First-principles data

B3LYP-D4/C-PCM predicts that the first transition state in the aqueous cleavage of the Si-N bond of Si(CH3)(OH)2-NHSiH3 (a cluster model of SiCN) by HF with H3PO4 (3 further explicit waters, etchant at 1 mol/L, its parts already together, associative path; at this point: Si-F forms and H transfer) has a d(Si–N) for the bond to the leaving group of 1.893 Å, an imag. freq. (abs. value) of 230 cm⁻¹, a Si···F distance for the bond being formed of 2.350 Å and a bond angle between the attacking and departing groups of 169 deg.

B3LYP-D4/C-PCM gives the first Si-N cleavage intermediate (silicon nitride cluster model Si(NH2)2(OH)-NHSiH3, etchant H3PO4, aqueous) (1 further explicit water, etchant at 1 mol/L, associative path; at this point: adduct) a d(Si–N) for the bond to the leaving group of 1.715 Å.

ωB97X-D3(BJ) predicts that the gas-phase conversion of SiH3N(CH3)2 to SiH3NHN(CH3)2 via protonolysis by (CH3)2NNH2 with release of HN(CH3)2 has a new Si–N bond length in the first product of 1.72 Å, a MBO(Si–N) for the new bond in the first product of 1.12, a Hirshfeld charge of Si in the first product of 0.34 e, a length of the newly formed H–N bond in the second product of 1.01 Å and a Mayer bond order of the new H-N bond in the second product of 0.98.

B3LYP-D4/C-PCM predicts that the Si(NH2)2(OH)-NH2 Si3N4 model cluster at the second transition state of aqueous H3O⁺ hydrolysis of its Si-N bond (3 further explicit waters, etchant at 1 mol/L, associative path; at this point: H transfer) has a d(Si–N) for the bond to the leaving group of 2.000 Å and an imag. freq. (abs. value) of 295 cm⁻¹.

B3LYP-D4/C-PCM gives the first transition state in the aqueous cleavage of the Si-N bond of SiF2-NH in the ring SiF2NH(SiH2NH) (a cluster model of silicon nitride) by OH⁻ (3 further explicit waters, etchant at 1 mol/L, associative path; at this point: Si-O forms and H transfer) a d(Si–N) for the bond to the leaving group of 1.704 Å, an imag. freq. (abs. value) of 51 cm⁻¹, a Si···O distance for the bond being formed of 3.086 Å and a bond angle between the attacking and departing groups of 169 deg.

B3LYP-D4/C-PCM predicts that the second intermediate in the aqueous cleavage of the Si-N bond of Si(OH)-NH at a corner of the cage Si4(NH)6, whose other corners bear H (a cluster model of silicon nitride) by H3PO4 (3 further explicit waters, etchant at 1 mol/L, associative path; at this point: adduct) has a d(Si–N) for the bond to the leaving group of 1.735 Å.

B3LYP-D4/C-PCM gives the fifth intermediate in the aqueous cleavage of the Si-N bond of Si(CH3)(NH2)2-NHSiH3 (a cluster model of SiCN) by H2F3⁻ (3 further explicit waters, etchant at 1 mol/L, associative path; at this point: adduct) a d(Si–N) for the bond to the leaving group of 2.062 Å.

ωB97X-V gives the reactant complex of the gas-phase reaction Mo(N(CH3)2)4 + cyclo[OSiH2OSiH2] → Mo(OSiH2OSiH2N(CH3)2)(N(CH3)2)3 (singlet; second reactant: a molecular model of a siloxane ring of two Si; surface modeled: silica) a distance between the Si and N atoms that become bonded in the reaction of 1.92 Å and a Mayer bond index of the Si-N bond that the reaction creates of 0.62.

B3LYP-D4/C-PCM predicts that the first transition state in the aqueous cleavage of the Si-N bond of Si(CH3)(OH)2-NHSiH3 (a cluster model of SiCN) by two HF (3 further explicit waters, etchant at 1 mol/L, its parts already together, associative path; at this point: Si-F forms) has a d(Si–N) for the bond to the leaving group of 1.875 Å, an imag. freq. (abs. value) of 126 cm⁻¹, a Si···F distance for the bond being formed of 2.397 Å and a bond angle between the attacking and departing groups of 171 deg.

B3LYP-D4/C-PCM gives Si(OH)3–N(CH3)SiH3 in an aqueous environment (starting species, no attack yet on the dash-marked bond) a d(Si–N) for the bond to the leaving group of 1.706 Å.

ωB97X-D3(BJ) gives the ligand swap between SiH2I2 and Si(CH3)3(N(CH3)2) in the gas phase, forming SiH2IN(CH3)2 + SiI(CH3)3 a new Si–N bond length in the first product of 1.70 Å, a MBO(Si–N) for the new bond in the first product of 1.20, a Hirshfeld charge of Si in the first product of 0.32 e, a length of the newly formed Si–I bond in the second product of 2.45 Å, a Mayer bond order of the new Si-I bond in the second product of 1.06 and a Hirshfeld (stockholder) charge on the second product's Si atom of 0.35 e.